[PET-MAD-S 1.6 (machine-learned potential)] SrRhSi6 (P4/mmm): shear modulus (Hill average) = 46.15 GPa, Young's modulus (Hill average) = 119.9 GPa, elastic constant C11 = 165.0 GPa, elastic constant C12 = 52.80 GPa, elastic constant C13 = 75.85 GPa, elastic constant C33 = 159.7 GPa
[DFT (PBEsol)] orthorhombic Ir2Cr (#69) (remark: doubtful: it relaxed to a cell whose proportions differ from the given one's by over 8%): bulk modulus = 352 GPa